TiAs [P63/mmc, hexagonal], (10-11) surface by DFT (r2SCAN) => surface energy per unit area 1.31 J/m²
BaAg2SnS4 [I222, orthorhombic], (001) surface by r²SCAN+rVV10 => surface energy per unit area 0.46 J/m²
Zn2Sn2SbAs3 [C2], (11-1) surface by r²SCAN+rVV10 => surface energy per unit area 0.74 J/m²
SrCaPb [Pnma, orthorhombic], (210) surface by DFT (r2SCAN) => surface energy per unit area 0.69 J/m²
Ba6Y2Ga4O15 [P2/c], (100) surface by DFT (r2SCAN) (remark: perhaps lowered by a distortion) => surface energy per unit area 0.98 J/m²
TlHfSe2 [R-3m, rhombohedral], (0001) surface by r²SCAN+rVV10 => surface energy per unit area 0.26 J/m²
BaBiO3 [Pm-3m], (110) surface by DFT (r2SCAN) => surface energy per unit area 0.51 J/m²
TiV2O4 [Fd-3m, cubic], (210) surface by r²SCAN+U => surface energy per unit area 1.72 J/m²
Hf2TaMn3 [P-3m1], (10-11) surface by DFT (r2SCAN) => surface energy per unit area 1.69 J/m²
BiGaSe3 [P21/m, monoclinic], (101) surface by r²SCAN+rVV10 => surface energy per unit area 0.17 J/m²
Cu3TeS2 [C2/m, monoclinic], (001) surface by DFT (r2SCAN) => surface energy per unit area 0.24 J/m²
Zr2RhAl3 [R-3m, rhombohedral], (10-11) surface by DFT (r2SCAN) => surface energy per unit area 1.83 J/m²